Calculated properties

With LDA, we obtain for a neutral cadmium vacancy defect (site 1 of 2) in MgCd2Zn3S6 in P3m1 (48-atom supercell, referenced to the pure elements) (remark: doubtful: it includes the strain energy of another functional's geometry) an energy of formation of 3.82 eV.

With r²SCAN+rVV10, we obtain for Ge substituting for Si in Y2Cr2CSi2 in C2/m (1 in 8) a density of states within about 0.4 eV of the Fermi energy of 0.455 states/eV per atom.

Calculations on ZrTi2TaGe2 in P4mm with r2SCAN yield a compression modulus of 154 GPa.

Calculations on BaAg2SiSe2Te2 in C2 with HSE06 yield a calculated Eg (direct) of 1.219 eV and an orientationally averaged effective hole mass (harmonic average) of 0.359 m_0.

Calculations on a strontium dopant on a titanium site (site 2 of 2) in Ni3Ti-type TiPt3 (1 of 12 replaced) with HSE06 yield a density of states within about 0.4 eV of the Fermi energy of 0.337 states/eV per atom.

Calculations on Mn2TiSe4 in P1 with HSE06 yield a highest spin moment of any atom of 4.545 Bohr magnetons.

Calculations on an anti-CdCl2-type Cs2O(11-20) slab (8.3 Å thick layer) with LDA yield an electron affinity of 1.68 eV. As measured, Cs2O (R-3m) has an electron affinity of 0.6 eV (n-type).

Calculations on a copper dopant on a silicon site in Co2HfSi2 in I4/mmm (1 of 10 replaced) with r2SCAN yield a unit cell dimension a of 3.712 Å, a lattice constant c of 9.513 Å, an average bond length at the dopant site (5 nearest neighbors) of 2.312 Å and a volume change per atom of 0.301 %.

Calculations on the (110) surface of PtNi2CuAl2 in P4mm (6.2 Å film) with r2SCAN yield a work function of 4.98 eV.

Calculations on Ba4In2Te5Se3 in P1 with r2SCAN (remark: doubtful: the cell and its end members may not have kept one structure) yield an alloy formation enthalpy from the P21/m parent compounds Ba2InTe4 and Ba2InSe4 of 21.02 meV/atom.

Calculations on a fluorine dopant on an oxygen site (3-fold site) in CaH2PbO2Br2 in Cm (1 of 8 replaced) with LDA (remark: doubtful: it includes the strain energy of another functional's geometry) yield a substitution energy of 1.76 eV.

With PET-OMAD-S (machine-learned potential), we obtain for Mg5TiIr6 in Immm a minimum optical phonon frequency ω_min at the Γ point (imaginary modes negative) of 64.48 cm^-1.